Q: What does HSE06 on r²SCAN geometries (VASP) give for substitutional Si solute on the As site at a coherent (111) twin boundary in GaAs (F-43m) (ortho-twin, in the -1 charge state) (remark: not checked against measurements; uncertain by about 0.005 eV from the potential step across the fault)?
A: The segregation energy (on the site nearest the fault plane, negative if bound, from the side of the polar fault on which the guest's energy is lower) is 0.018 eV and the segregation energy (on the lowest site near the fault, negative if bound, from the side of the polar fault on which the guest's energy is lower) is 0.000 eV.

Task: estimate the transition-state theory on HSE06-D3(BJ)//r²SCAN+rVV10 result for the reaction [C6H6N]* + MoOCl4 → Cl* + [C6H6N]MoOCl3 at a full inhibitor layer of aniline (bound by aniline + OH* → C6H6N* + H2O; 4.5 per nm²), less one molecule per cell, on amorphous Al2O3 with 7.2 OH per nm² (1.11 nm² cell, gas at 10 Pa) (remark: not checked against measurements; from a constrained structure, not a true saddle; its electronic state is in doubt; one patch of a glass that a learned potential made; the slab has a lower form; with estimated vibrations).
Answer: log10 of the net rate per site in s⁻¹, ignoring competing reactions (250 °C) 4.2, log10 of the net rate per site in s⁻¹, ignoring competing reactions (400 °C) 4.1 and log10 of the net rate per site in s⁻¹, ignoring competing reactions (550 °C) 3.8